First-principles data

r2SCAN meta-GGA run on tetragonal spinel GeCu₂O₄, phosphorus-on-oxygen substitution (P_O), on 1 of 16 sublattice sites finished: substitution energy = 4.2 eV
r2SCAN meta-GGA run on BaPdCu₅P₂ [P4/mmm], oxygen-on-phosphorus substitution (O_P), on 1 of 8 sublattice sites (remark: doubtful) finished: substitution energy = -0.2 eV
rVV10 run on Sc₄IrCo₂ [R3̄m], aluminum-on-cobalt substitution (Al_Co), on 1 of 8 sublattice sites (remark: doubtful: it includes the strain energy of another functional's geometry) finished: substitution energy = -0.1 eV
DFT-LDA run on Cd₄Hg₃SeTe₆ [P1], arsenic-on-tellurium substitution (As_Te) (site 3 of 6), on 1 of 12 sublattice sites (remark: doubtful: it includes the strain energy of another functional's geometry) finished: substitution energy = 1.2 eV
r2SCAN+D3(BJ) run on HfZrSn2S8 [C2/m], Cl substituting for S (next to 1 Hf, 1 Sn and 1 Zr), 1 in 32 (remark: doubtful: it includes the strain energy of another functional's geometry) finished: substitution energy = -1.0 eV
HSE06 hybrid DFT run on HfPt₄S₂Se₈, bromine-on-selenium substitution (Br_Se) (site 6 of 8) in a sheet, on 1 of 16 sublattice sites (remark: doubtful: the cells may differ in a second way, such as a distortion that only some of them made, so their differences needn't come from the stated change) finished: substitution energy = 0.9 eV
r2SCAN meta-GGA run on Cs₂NiBrCl₅ [I4mm], selenium-on-bromine substitution (Se_Br), on 1 of 4 sublattice sites (remark: doubtful) finished: substitution energy = 1.8 eV
HSE06 hybrid DFT run on Sr2Pd3AuGa4 [P-4m2], Al substituting for Ga (site 1 of 3), 1 in 16 (remark: doubtful: it includes the strain energy of another functional's geometry) finished: substitution energy = -0.1 eV